DFT results

With PBEsol on r2SCAN geometries, we obtain for Zr-site V in amorphous Ru50Zr50 (mean over sites) (remark: not checked against measurements; a learned potential made the glass; only 1 site gave a value; sites were chosen for an easy hop of the host's atom) an energy gained on bringing a Zr vacancy from far away to a neighbouring site of -0.21 eV and a migration barrier into a neighboring Zr vacancy of 0.45 eV.
Calculations on a Si atom (in a molecule with no bond to the surface; bonded to 2 H and 2 N) of intact adsorbed SiH2(NEt2)2 on hydroxylated α-Al2O3(0001), with 15.3 bridging OH per nm² (coverage 0.73 per nm²) with r2SCAN on r2SCAN+rVV10 geometries yield a Bader charge on Si in the ground state of 2.86 e, a QTAIM charge of Si in the presence of the core hole, including the hole's charge of 2.44 e and a change in adsorbate Bader electron population from the ground state to the core-hole state (overestimates electron transfer) of 0.05.
With r2SCAN on HSE06 geometries, we obtain for the Hg_Si defect in zinc blende SiGe (#216) (an ordered alloy, charge +1, spin 3/2, about Td symmetry, nucleus: Si with 4 Ge at 2.38 to 2.40 Å, 3.96 Å from the atom with the most spin, mean of 12 alike) (remark: the ground state is unsure; probably depends on the cell's size; sensitive to the k-mesh) a net spin within the atom's Voronoi cell of 0.033 electrons.
With harmonic transition-state theory on r2SCAN+rVV10//rev-vdW-DF2, we obtain for the reaction RhCl(CO)2* → Rh(CO)2* + Cl* on Rh(211) precovered with 10.3 B per nm² (1.07 nm² cell) (remark: the same calculation in rev-vdW-DF2 missed its lab check on clean surfaces' barriers; it may split as it lands; the slab's lower magnetic state isn't used; may be too fast, as any rise to the separated fragments isn't counted) a log10 of the forward rate constant in s⁻¹ at 200 °C of 9.8, a log10 of the forward rate constant in s⁻¹ at 300 °C of 10.3 and a log10 of the forward rate constant in s⁻¹ at 400 °C of 10.6.
Calculations on the reaction WF6 → WF5* + F* (dissociative adsorption) on clean (111) surface of Pd (1.05 nm² cell) with transition-state theory on r2SCAN+rVV10 (remark: this method missed its lab check on barriers; r2SCAN+rVV10's magnetism here may be an artefact) yield a log10 of the rate coefficient in s⁻¹ for crossing the barrier out of the adsorbed state at 300 °C of 3.2 and a log10 of the rate coefficient in s⁻¹ for crossing the barrier out of the adsorbed state at 400 °C of 4.5.
With r2SCAN meta-GGA, we obtain for an ordered alloy with Pt substituting for 1 of 16 Ru atoms in elemental ruthenium (#194) (neutral Ru15Pt cell of symmetry P-6m2, in tension along [0001], other stresses relaxed) a bond length d of the most stretched Ru–Ru pair at a tensile strain of 10% of 2.890 angstrom, a bond length d of the most stretched Ru–Ru pair at a tensile strain of 12.5% of 3.032 angstrom and a bond length d of the most stretched Ru–Ru pair at a tensile strain of 15% of 3.114 angstrom.
With r2SCAN+rVV10, we obtain for a gain peak (mostly the bend of OH bonded to Hf and Si) in the infrared difference spectrum (after less before, reacting groups only, field normal to the surface, 20 cm-1 line width) of the step O-HfCl3* + H2O2 → O-HfCl2(OOH)* + HCl (earlier: HfCl4 binds at O-H and loses Cl as HCl) on α-cristobalite SiO2(101) with 4.9 single silanols per nm² (1.6 nm² cell) (remark: not checked against measurements; the product may have lower forms) an IR intensity increase ΔI per cell, as one line of the same peak height of 110 km/mol.
With r2SCAN on r2SCAN+rVV10 geometries, we obtain for a surface Y atom (bonded to 5 O, and to C of the adsorbate; 0.9 Å below the adsorbate-free surface's top heavy atom) beside reacted SiMe3Cl (split into C3H9Si (on O and Y) and Cl (on Y)) on bare bixbyite Y2O3(111) (coverage 0.52 per nm²) (remark: other products may be lower) a Bader charge on Y in the ground state of 2.17 e and a QTAIM charge of Y in the presence of the core hole, including the hole's charge of 2.48 e.
With harmonic transition-state theory on optB88-vdW//rev-vdW-DF2, we obtain for the reaction Ir(EtCp)(chd)* → Ir(cyclo[CH2CHCHCHCHCH])(EtCp)* + H* on Ir(111) precovered with 5.6 NH per nm² (1.61 nm² cell, chd: 1,3-cyclohexadiene) (remark: the same calculation in rev-vdW-DF2 missed its lab check on clean surfaces' barriers; the layer rearranges into a lower form than its reference; counts from the reactant's rearranged layer; the search may have missed a lower arrangement of the layer; may be too fast, as any rise to the separated fragments isn't counted) a log10 of the forward rate constant in s⁻¹ at 200 °C of 1.8, a log10 of the forward rate constant in s⁻¹ at 300 °C of 3.7 and a log10 of the forward rate constant in s⁻¹ at 400 °C of 5.1.
With PBEsol + non-self-consistent spin-orbit coupling on rescaled r2SCAN geometries, we obtain for a free-standing [100] nanowire (d = 0.83 nm) of gold dialuminide (#225) (18 atoms per repeat, as Al12Au6, 300 K, current along the wire) (remark: not checked against measurements) a G_ball of 3.29 G₀, a ballistic Landauer conductance per cross-sectional area G/A of 0.472 ×10¹⁵ S/m², a per-area ballistic conductance ratio (G/A)/(G/A)_bulk of 0.713 and an electrical conductivity normalized to the bulk value for the same constant relaxation time of 0.368.
With ωB97M-V/SMD//B3LYP-D4, we obtain for the second TS in the aqueous Ge-O bond-breaking reaction between HF and the Ge(OH)3-OGe(OH)3 cluster model of GeO2 (no further explicit waters, etchant at 1 mol/L, associative path; at this point: Ge-O breaks and H transfer) a Ge-O WBO (bond to leaving group) of 0.37, an IAO atomic charge at the Ge centre of 1.81 e and an IAO-derived partial atomic charge on the O being displaced of -0.90 e.
With HSE06 on r2SCAN geometries, we obtain for an In atom (bonded to 5 O; 2.61 Å from the defect) at an O vacancy (charge +2; the missing O was bonded to 3 In and 1 Ga; nearest metals In at 2.0 Å, In at 2.0 Å, Ga at 2.2 Å, In at 2.6 Å and Ga at 3.7 Å) in In-Ga-O in the amorphous phase (In:Ga at. ratio 3:1) (remark: such values missed their lab check, which had only other elements; a learned potential made the glass) an indium-115 quadrupolar coupling C_Q of -159 MHz.
Calculations on Ba-doped polar orthorhombic Hf0.5Zr0.5O2 (Pca2₁) with Ba on 3.12% of cation sites and charge-compensating vacancies on 1.56% of O sites ((001) film at -3% biaxial strain, one quasi-random Zr16Hf15BaO63 cell, uniform polarization reversal with oxygen crossing the cation planes, through Pbcm) with DFT (PBEsol) (remark: the same calculation in r2SCAN+rVV10 missed its lab check; real films switch at far lower fields) yield an E_c,int from the path's maximum slope, forward direction of 17.1 MV/cm and an intrinsic coercive field from the maximum slope of the switching path, backward of 19.4 MV/cm.
With rev-vdW-DF2//r2SCAN+rVV10, we obtain for the ligand transfer F* + SiHCl(CH3)2 → Cl* + SiHF(CH3)2, which hands Cl to a top Pb atom (originally bonded to 7 F) on β-PbF2(111) (1.35 nm² cell) (remark: not checked against measurements; may include a rearrangement of the surface; other bonds change too) a reaction energy from the separated reactants to the separated products of -0.25 eV and a desorption energy of the gaseous reaction product of 0.60 eV.
Calculations on H_i near the a-ZrO2/a-Al2O3 interface (4.2 Å into the amorphous ZrO2 from interface 2, bonded to 1 O at charge +1, bonded to 2 Zr at charge -2, Fermi level at the VBM of amorphous ZrO2, against H2 molecules) with r2SCAN meta-GGA (remark: one site in one model; the H stays a proton, with its electrons on the stack's own atoms; not checked against measurements) yield a formation energy of the 0 charge state of 1.54 eV.
Calculations on polar orthorhombic (Pca21) ZrO2 (clamped to the polar phase's (101) plane at +2% biaxial strain, in its own lowest orientation) with DFT (PBEsol) (remark: not checked against measurements) yield a short lattice constant of the pseudocubic cell of 5.078 angstrom, a median of the three pseudocubic lattice parameters of 5.152 angstrom and a longest pseudocubic lattice parameter of 5.265 angstrom.
Calculations on an N vacancy near the interface of SiO2 on Si3N4 (1.8 Å into the amorphous Si3N4 from interface 1) with HSE06 hybrid DFT (remark: one site in one model; a metastable level; the defect moves or rebonds away from this site; this method missed its lab check) yield a (+1/0) charge transition level above the VBM of amorphous Si3N4 of 2.47 eV and a (0/-1) charge transition level above the VBM of amorphous Si3N4 of 2.34 eV.
Calculations on the Si_Hf–Sc_Hf center in hafnium dioxide (#29) (in its lowest form at each charge) with HSE06 hybrid DFT (remark: the pair may not be bound; not checked against measurements) yield a charge-state transition level (2-/3-) referenced to the VBM of 5.27 eV, a dε(-2/-3)/dP, referenced to the VBM of 36 meV/GPa and a pressure coefficient of the depth of the (-2/-3) charge transition level below the conduction band edge of -27 meV/GPa.
With HSE06 hybrid DFT, we obtain for O_i defect in amorphous In-Ga-Zn oxide, cation ratio In:Ga:Zn = 4:1:1 (mean over sites) (remark: a learned potential made the glass; not checked against measurements; it may sooner change its charge at most sites; a lower hop is often missed) a lowest single-hop barrier (charge -2, the spare oxide ion moves on) of 0.98 eV and a lowest single-hop barrier (charge 0, the O-O bond passes to another pair of O) of 1.40 eV.
With RPBE, we obtain for C grain boundary diffusion along the Σ9 (114)[1-10] symmetric tilt boundary in fcc Cu (remark: the same calculation in r2SCAN missed its lab check) a substitutional C energy relative to the most stable C site there of 0.68 eV and a ΔE(C_i) relative to the most stable C state there of 0.00 eV.
Calculations on an O atom (bonded to 2 Ga and 1 Zn; 3.51 Å from the defect) at interstitial H (charge -1; as a hydroxyl; nearest metals Ga at 2.4 Å, Ga at 2.4 Å, Zn at 2.6 Å, Ga at 3.2 Å and Ga at 3.3 Å) in amorphous InGaZnO4 cooled from the melt at 3 K/ps with LAK on r2SCAN geometries (remark: such values missed their lab check; a learned potential made the glass; it may ionize in a larger cell; metals trap two of the electrons, and in HSE06 such forms are almost never as stable as charge +1) yield a ¹⁷O quadrupole coupling C_Q (eQV_zz/h) of 5.16 MHz.
Calculations on the N_i–As_Si center in 4H-carborundum (4H polytype, charge +1, C1 symmetry, local vibrational mode: the 3rd highest of 4) with HSE06 at r2SCAN's lattice (remark: may lie within the host's longitudinal optical band) yield an ω_harm of 1016 cm-1.
Calculations on adsorbed WCl5 on clean GaAs(110) (coverage 0.74 per nm², intact) with r2SCAN+rVV10 yield a shortest W-As bond length between adsorbate and surface of 2.68 angstrom, a shortest Cl-Ga bond length between adsorbate and surface of 2.51 angstrom and a largest Δr(W–Cl) upon adsorption of 0.155 angstrom.
Calculations on IrAl3 (#194) (Na3As-type structure, in shear on (01-10) along [2-1-10], other stresses relaxed) with DFT (PBEsol) (remark: not checked against measurements; the crystal gives way abruptly) yield an engineering shear strain at peak shear stress of 19.7 %.